Task: estimate the scalar-relativistic ωB97M-V result for an isolated system of one neutral boron atom and one neutral phosphorus atom (lowest electronic state found, relative to the separated-atom limit) (remark: not checked against measurements).
Answer: E$_{int}$ at R = 1.3 Å 1.246 eV, E$_{int}$ at R = 1.4 Å -1.101 eV and E$_{int}$ at R = 1.5 Å -2.357 eV